Q: What does HSE06 (partly with r²SCAN force constants) + T-matrix and Boltzmann transport give for the point defect Mn(Si) in silicon (charge state 0, 3 unpaired spins) (remark: the same calculation in r2SCAN missed its lab check; leaves out scattering by the defect's spin or reorientation; rough, as it's largely extrapolated to long waves; rough, as its electronic state depends on the k-points)?
A: The kL (300 K, defect conc. 1e21 cm⁻³) is 12.0 W/(m·K).

Task: estimate the PBE0-D3(BJ) result for the gas-phase reaction Zr(NEtMe)(OMe)3 → Zr(NEtMe)(OMe)2 + OMe (remark: not checked against measurements).
Answer: BDE at 298 K 446.0 kJ/mol and ΔS of reaction at T = 298 K and p = 1 bar 174 J/(mol K)

Task: estimate the ωB97X-D3(BJ) result for gaseous InMe2(SMe)⁺ (doublet, cation of: (methanethiolato)dimethylindium).
Answer: center-to-ligand In-C separation 2.093 Å, In–S distance 2.704 Å, θ_C-In-C 160 °, smallest C–In–S valence angle 98 ° and largest carbon–indium–sulfur bond angle 102 °

Task: estimate the r²SCAN ΔSCF on r²SCAN+rVV10 geometries result for a surface Al atom (bonded to 5 O; 1.4 Å below the adsorbate-free surface's top heavy atom) beside intact adsorbed SnF4 on hydroxylated α-Al2O3(0001), with 15.3 bridging OH per nm² (coverage 0.73 per nm²) (remark: its lab check passed, but had no case like this; at best metastable, as a reacted form is lower; a bond of the surface opens).
Answer: Al 2p3/2 BE shift from the substrate signal 0.45 eV, initial-state term of ΔEB(Al 2p3/2) relative to the substrate line 0.24 eV and core-hole screening contribution to the Al 2p3/2 BE shift relative to the substrate signal 0.21 eV

Q: What does HSE06 hybrid DFT give for interstitial N in MgAl2O4 spinel (space group Fd-3m) (remark: a lower state may be missing; the host's gap may be too narrow; this method missed its lab check)?
A: The (1+/3+) transition level above the valence band is 1.53 eV, the (1+/3+) transition level below the conduction band is 5.65 eV, the (0/1+) donor level above the valence band is 2.69 eV, the (0/1+) donor level below the conduction band is 4.49 eV, the (1−/0) acceptor level above the valence band is 3.76 eV and the (1−/0) acceptor level below the conduction band is 3.43 eV.

Q: What does r²SCAN on HSE06 geometries give for the (B(Si)–V(O)) defect complex in sinoite (disilicon dinitride oxide) (charge 0, spin 1/2, about C1 symmetry, nucleus: O with 2 Si at 1.62 Å, 3.71 Å from the atom with the most spin)?
A: The ¹⁷O quadrupolar coupling constant CQ is -5.08 MHz and the atomic spin population (Voronoi partitioning) is 0.003 electrons.

Q: What does ωB97X-D3(BJ) give for gaseous ZrOBr2⁺ (doublet, cation of: dibromooxozirconium)?
A: The Zr–O distance is 1.686 Å, the center-to-ligand Zr-Br separation is 2.563 Å, the θ_Br-Zr-Br is 69 ° and the Br-Zr-O bond angle is 109 °.

Q: What does DFT-LDA give for polar orthorhombic ZrO2 (space group 29) with cation-site Er at 6.25% and compensating O vacancies on 1.56% of the O sublattice (zero stress, single Zr30Er2O63 SQS, lowest-energy unconstrained switching path found, 32 f.u. reversed) (remark: not checked against measurements)?
A: The energy barrier for polarization reversal is 22.1 meV per formula unit.

Task: estimate the RPBE//rev-vdW-DF2 result for SiH3 adlayer on the Rh(211) surface (periodic surface cell of 1.07 square nanometres).
Answer: ΔEf per adsorbate at 2.8 nm^-2 vs. SiH4(g) and H2(g), mean -2.11 eV

Q: What does r²SCAN+rVV10 give for the band of the S-H stretch of SH bonded to three Zn (2 modes per cell) on zinc-blende ZnS(110) with 1 ML of H2S (one per surface Zn), one-third dissociated into SH and H (slab model with a cell area of 1.2 nm²) (remark: not checked against measurements)?
A: The infrared intensity per cell for polarization perpendicular to the surface is 5.1 km/mol.

Task: estimate the r2SCAN meta-GGA result for the (V(O)–H(i)) defect complex in monoclinic gallium(III) oxide (O site in a shell of 4 Ga, mean radius 2.01 Å, charge states +3 and +2 with net moments of 0 μB and 1 μB respectively, the +2 state being metastable) (remark: one charge is never the lowest (negative U); the pair isn't bound at some charges; from an extrapolated curve; such barriers missed their lab check, and real ones can be far lower).
Answer: classical electron trapping barrier from configuration-coordinate potential energy curves, defect charge +3 before capture 0.04 eV and Marcus electron-capture barrier, q = +3 0.05 eV

Task: estimate the r²SCAN + transition-state theory with r²SCAN vibrations result for V_NiV_Al in Ni2Al3 (space group P-3m1) (remark: this method missed its lab check on diffusion in compounds; a lower path may exist).
Answer: log10 D_defect (cm²/s) at 300 °C, in-plane (⊥ c) -15.7